Computed values

Sb2Se3, sheet | PBE+D3 | conduction band minimum below the vacuum level 4.96 eV
pyrite-type AuSb2 | revPBE | mean density of states in a window of roughly ±0.4 eV centred on EF 0.431 states/eV per atom
Zr8S12TeSe3, two-dimensional crystal | DFT-PBEsol | conduction band minimum below the vacuum level 5.31 eV
CSi3 (space group R-3m), hydrogen substituting for carbon (H(C)), 1 in 8 | DFT (r2SCAN) (remark: doubtful) | mean density of states in a window of roughly ±0.4 eV centred on EF 0.169 states/eV per atom
NiRu2Al3 (space group P-3m1) | revPBE | computed E_gap 0.00 eV
NiFe(11-20) (space group P-6m2), 4.9 Å film | DFT-PBEsol (remark: doubtful) | mean density of states in a window of roughly ±0.2 eV centred on EF 0.995 states/eV per atom | spin polarisation in the vicinity of the Fermi level -67.49 %
Sn2GeSiO8 (space group I-4), neutral vacant oxygen site (Va(O)) (next to 1 Ge), 24-atom cell, from the pure elements | DFT-PBE | E_f 3.15 eV
theta-Al2O3(110), 8.6 Å film | PBE+D3(BJ) | IP 6.49 eV
ordered Si0.5Ge0.5 (space group P1), neutral oxygen interstitial (O(i)), 32-atom cell | DFT-PBE | computed maximum gap around the Fermi energy 0.573 eV | computed energy of the lowest unoccupied state relative to the highest occupied state 0.573 eV [measured: Si0.5Ge0.5 (alloy, amorphous): optical gap = 1.43 eV (film, hydrogenated a-Si,Ge:H, about 50 at.% Ge, magnetron sputtered, Tauc plot)]
HfNi3(0001) (space group P63/mmc), 6.4 Å film | RPBE (remark: doubtful: it includes the strain energy of another functional's geometry) | surface energy 2.15 J/m^2
Cd3SSeTe(010) (space group Cm), 6.6 Å film | DFT (LDA) (remark: doubtful: it includes the strain energy of another functional's geometry) | surface energy 0.42 J/m^2
PtInGa (space group F-43m), zinc substituting for indium (Zn(In)), 1 in 8 | PET-OMAD-S (machine-learned potential) | energy of substitution 0.20 eV